Computed values

Q: What does r2SCAN give for Co7Zn [Fm-3m]?
A: The wavelength of the dip in reflectivity is 430 nm and the reflectance at the local minimum of the reflection spectrum is 49 %.

Task: estimate the r2SCAN result for PdZnAl4 [I41/amd].
Answer: volume 17.1 Å^3/atom

Q: What does r2SCAN give for BaGa2Sn3 [P6/mmm]?
A: The modulus of the gallium nuclear quadrupole coupling e²Qq/h is 6.04 MHz, the highest nuclear quadrupole resonance frequency of gallium is 3.02 MHz, the Vzz(Sn) is 7.14 ×10²¹ V/m² and the tin electric field gradient (EFG) asymmetry parameter is 0.46.

Q: What does r2SCAN give for Ti4SnC2P [P-6m2]?
A: The Drude plasma energy ħΩ_p is 3.02 eV, the RMS Fermi velocity is 4.12 ×10⁵ m/s, the bulk resistivity × electron mean free path is 22.8 ×10⁻¹⁶ Ω m², the ωp,min is 1.78 eV, the maximum Drude plasma frequency is 3.48 eV and the resistivity × MFP along the best axis is 17.3 ×10⁻¹⁶ Ω m².

Q: What does r2SCAN give for NiPdAu [P4/nmm]?
A: The Js is 0.27 T and the DOS spin polarization at EF is -45 %.

Task: estimate the r2SCAN+U result for CoPdPt2O6 [Cmmm].
Answer: Vzz(Co) 8.21 ×10²¹ V/m², cobalt electric field gradient (EFG) asymmetry parameter 0.09, modulus of the cobalt nuclear quadrupole coupling e²Qq/h 83.3 MHz and highest nuclear quadrupole resonance frequency of cobalt 17.8 MHz

Q: What does r2SCAN give for TaFe2Ru [F-43m]?
A: The real part of the dielectric function at 633 nm is 2.5 and the optical dielectric constant (imaginary part, 633 nm) is 26.

Q: What does r2SCAN give for Ba2YZrO6 [Fm-3m]?
A: The occupation n_5p per Ba atom is 5.9, the DOS-weighted average of E − EF over occupied Ba 5p states is -10.87 eV, the occupation n_4d per Y atom is 1.3, the DOS-weighted average of E − EF over occupied Y 4d states is -2.05 eV, the occupation n_4d per Zr atom is 1.8 and the DOS-weighted average of E − EF over occupied Zr 4d states is -2.44 eV.

Q: What does r2SCAN give for Pd2Pt6Ga [P42/mnm]?
A: The Fermi-level density of states g(EF) in the presence of SOC is 0.99 per eV per atom.

Task: estimate the r2SCAN result for Nb6RhPd [Pm-3].
Answer: volume 17.2 Å^3/atom

Q: What does r2SCAN+rVV10 give for La6Bi2SbSe3 [C2/m]?
A: The average Bader charge of La is 1.56 e, the average Bader charge of Bi is -1.59 e, the average Bader charge of Sb is -1.69 e and the average Bader charge of Se is -1.48 e.

Q: What does r2SCAN give for TiNi2 [I4/mmm] (remark: elastically unstable)?
A: The ρ is 7.52 g/cm^3.

Task: estimate the r2SCAN result for La3RuAg2 [P2/m].
Answer: interband ε2 averaged over 800–2500 nm 28

Task: estimate the r2SCAN result for UCTe [P4/nmm].
Answer: shortest U–C bond length 2.27 Å and shortest U–Te bond length 3.20 Å

Task: estimate the r2SCAN result for MgRhPt3 [Cmcm].
Answer: real part of the dielectric function at 633 nm -12 and optical dielectric constant (imaginary part, 633 nm) 30

Task: estimate the HSE06 result for (C6H4O2)(C6I2F4) [P-1].
Answer: theoretical Eg (direct) 2.08 eV, theoretical band gap with SOC 1.87 eV and theoretical direct gap Eg,dir with spin-orbit coupling included 2.01 eV